transition-state theory on rev-vdW-DF2//r2SCAN+rVV10 (no better than guessing on published processes) run on pristine Cu(111) compared to a-SiO₂ with a surface OH density of 4.1 per nm², initial uptake of HfI4 after the inhibitor bis(dimethylamino)dimethylsilane (100 Pa; a layer with a one-molecule gap in each cell wherever it stays), precursor at 10 Pa (remark: this method missed its lab check on sticking probabilities; first steps on ideal surfaces, not a film's selectivity; one patch of a glass that a learned potential made; the reference surface relaxed to a lower form; the slab has a lower form; this approach missed its lab check on selectivity; uptake on Cu(111) may be too high; uptake on SiO2 may be too high) finished: log10(R_Cu(111)/R_SiO₂) for uptake at 150 °C = 4.4, log10(R_Cu(111)/R_SiO₂) for uptake at 250 °C = 4.6